First-principles data

formula & symmetry & system & experimental value & functional & remark & result \\
\hline
cubic strontium nickel silicide SrNiSi & P2$_{1}$3 & - & - & HSE & - & average DOS within approximately ±0.4 eV of the Fermi level 0.210 states/eV per atom \\
monoclinic Si$_{5}$C$_{7}$ & Pm & neutral missing C atom (V$_{\mathrm{C}}$) (site 6 of 7), silicon-rich, 24 atoms/cell & - & MACE-MPA-0 (machine-learned potential) & - & defect formation energy 1.38 eV \\
triclinic Y$_{6}$S$_{3}$Te$_{2}$Se$_{4}$ & P1 & - & - & rev-vdW-DF2 & - & average volume per atom 28.5 A^3/atom \\
tetragonal Ti-Ir-Co compound Ti$_{2}$Ir$_{9}$Co & P4/mmm & Ir-site Au (Au$_{\mathrm{Ir}}$) (site 1 of 4), 1 out of 36 & - & r²SCAN & not the ground state; doubtful & substitutional energy 0.91 eV \\
Y4TeSSe4 & Cm & - & - & r²SCAN & - & calculated band gap 1.49 eV \\
tetragonal tantalum niobium oxide TaNb$_{2}$O$_{6}$ (001) surface & P4$_{2}$/mnm & 8.7-Å-thick slab & - & r²SCAN & - & surface energy γ 1.25 J/m2 \\
baddeleyite TiO$_{2}$ & - & Ti-site Cu (Cu$_{\mathrm{Ti}}$), 1 out of 8 & undoped TiO2 (phase not stated): band gap 3.2 eV (pure) & r²SCAN & - & calculated maximum gap around the Fermi energy 1.851 eV; calculated HOMO-LUMO gap 0.372 eV \\
Mg3ZnGa2P2N8 & P1 & - & - & r²SCAN & - & bulk modulus K 177 GPa \\